First-principles data

perovskite SrTiO3:Bi,Li (1 Bi_Sr + 1 Li_Sr per 8 f.u.), lowest-energy configuration in the search, zero-stress geometry, symmetry P4mm
functional: DFT-PBEsol
remark: not checked against measurements
calculated electronic band gap: 2.05 eV